Simulation summary

Q: What does r2SCAN+rVV10 give for a neutral $\mathrm{V_{Co}}$ center (14-fold site) in Fe$_3$Co$_4$ in I4/mmm, No. 139 (35-site supercell, μ_Fe at the Fe-rich limit) (remark: doubtful: it includes the strain energy of another functional's geometry)?
A: The ΔE$_f$ is 1.8 eV.

Task: estimate the r2SCAN+rVV10 result for Ti$_2$NiAs in P2$_1$/m, No. 11.
Answer: density of states within about 0.2 eV of the Fermi energy 0.721 states/eV per atom

Q: What does OFR2 give for MgAl$_2$SnO$_6$ in R3, No. 146?
A: The formation enthalpy is -2.6 eV per atom.

Q: What does r²SCAN give for Ag$_2$Al$_2$S$_3$Te in C2, No. 5?
A: The bulk modulus B is 60 GPa.